r2SCAN+rVV10 predicts that a tetragonal Sn(110)/monoclinic Mg$_3$P$_2$O$_8$(011) junction (remark: this method failed a lab check: work of separation) has an ideal work of separation of 0.348 J/m2.
r2SCAN+rVV10 predicts that a tetragonal TbVO$_4$(110)/hexagonal ZnO(10-10) junction has an ideal work of separation of 0.876 J/m2, a shortest interatomic distance across the interface of 1.97 angstrom and an interface dipole of 0.166 eV.
r2SCAN+rVV10 predicts that a rhombohedral BaTiO$_3$(11-20)/cubic Si(110) junction has an ideal work of separation of 1.86 J/m2, a shortest interatomic distance across the interface of 1.70 angstrom and an interface dipole of -1.39 eV.
r2SCAN+rVV10 gives R-3m RbLuO2(0001) on R-3m YOF(0001) an ideal work of separation of 0.193 J/m2, a shortest interatomic distance across the interface of 3.06 angstrom and an interface dipole of -0.271 eV.
r2SCAN+rVV10 predicts that a cubic ScPdSb(100)/tetragonal PrOI(001) junction has an ideal work of separation of 0.340 J/m2, a shortest interatomic distance across the interface of 3.03 angstrom and an interface dipole of 0.656 eV.
r2SCAN+rVV10 gives P4/mmm TiAl(101) on R-3 Zn2SiO4(21-31) (remark: this method failed a lab check: work of separation) an ideal work of separation of 2.33 J/m2.
r2SCAN+rVV10 gives a hexagonal Ti$_2$AlN(0001)/hexagonal ScAl$_3$C$_3$(0001) junction (remark: this method failed a lab check: work of separation) an ideal work of separation of 1.61 J/m2.
r2SCAN+rVV10 predicts that a tetragonal CdGeAs$_2$(110)/monoclinic LaVO$_4$(010) junction has an ideal work of separation of 0.644 J/m2, a shortest interatomic distance across the interface of 1.97 angstrom and an interface dipole of 0.788 eV.
r2SCAN+rVV10 predicts that Im-3m Nb(110) on P63/mmc Tb(10-11) has an ideal work of separation of 2.86 J/m2, a shortest interatomic distance across the interface of 2.97 angstrom and a CPD of 1.40 eV.
r2SCAN+rVV10 gives an orthorhombic Nb$_2$C(100)/orthorhombic TiSi(110) junction an ideal work of separation of 3.28 J/m2, a shortest interatomic distance across the interface of 2.09 angstrom and a CPD of -0.482 eV.
r2SCAN+rVV10 gives a hexagonal MgMoN$_2$(0001)/cubic BN(111)B junction an ideal work of separation of 3.39 J/m2, a shortest interatomic distance across the interface of 1.35 angstrom and an interface dipole of -1.91 eV.
r2SCAN+rVV10 predicts that a cubic Pt(111)/orthorhombic YAlO$_3$(100) junction (remark: this method failed a lab check: work of separation) has an ideal work of separation of 1.47 J/m2.
r2SCAN+rVV10 gives P63/mmc C(0001) on Fd-3m Ge(100) (remark: this method failed a lab check: work of separation) an ideal work of separation of 0.234 J/m2.
r2SCAN+rVV10 predicts that Ag(111) on MoN-ended MoN(11−20) (δ-MoN structure) has an ideal work of separation of 2.12 J/m2, a work of adhesion (lesser of the work of separation and twice the metal surface energy) of 2.12 J/m2, a Young's contact angle of 44.7 degrees and an interlayer distance at the interface of 2.39 angstrom.
r2SCAN+rVV10 predicts that a cubic AlAs(110)/orthorhombic CaNb$_2$O$_4$(100) junction has an ideal work of separation of 0.949 J/m2, a shortest interatomic distance across the interface of 2.72 angstrom and an interface dipole of 0.581 eV.
r2SCAN+rVV10 predicts that a tetragonal FePt(001)/cubic ZnTe(100) junction (remark: this method failed a lab check: work of separation) has an ideal work of separation of 2.06 J/m2.
r2SCAN+rVV10 gives a cubic NbO(110)/cubic Ca$_3$BiN(110) junction (remark: this method failed a lab check: work of separation) an ideal work of separation of 1.82 J/m2.
r2SCAN+rVV10 predicts that a trigonal Nd$_2$O$_2$S(0001)/tetragonal CuInSe$_2$(101) junction has an ideal work of separation of 0.570 J/m2, a shortest interatomic distance across the interface of 2.07 angstrom and an interface dipole of -1.07 eV.
r2SCAN+rVV10 predicts that P63/mmc V2AlC(0001) on P63/mmc Zn(0001), fit 2 has an ideal work of separation of 3.45 J/m2, a shortest interatomic distance across the interface of 2.48 angstrom and a CPD of 0.650 eV.
r2SCAN+rVV10 gives a tetragonal MgF$_2$(110)/tetragonal Bi$_2$O$_2$Se(101) junction an ideal work of separation of 0.420 J/m2, a shortest interatomic distance across the interface of 1.99 angstrom and an interface dipole of 1.08 eV.
r2SCAN+rVV10 predicts that a tetragonal Ta$_5$Ge$_3$(101)/cubic Al(111) junction has an ideal work of separation of 2.89 J/m2, a shortest interatomic distance across the interface of 2.57 angstrom and a CPD of -0.203 eV.
r2SCAN+rVV10 gives R-3m SnSb2Te4(0001) on P42/nmc ZrO2(101) an ideal work of separation of 0.326 J/m2, a shortest interatomic distance across the interface of 3.21 angstrom and an interface dipole of -0.118 eV.
r2SCAN+rVV10 predicts that a tetragonal BaZrN$_2$(001)/orthorhombic Sr$_2$Si(001) junction has an ideal work of separation of 0.852 J/m2, a shortest interatomic distance across the interface of 2.55 angstrom and an interface dipole of -1.34 eV.
r2SCAN+rVV10 predicts that a tetragonal Ba$_2$OTe(001)/cubic KI(100) junction has an ideal work of separation of 0.419 J/m2, a shortest interatomic distance across the interface of 3.60 angstrom and an interface dipole of -0.0888 eV.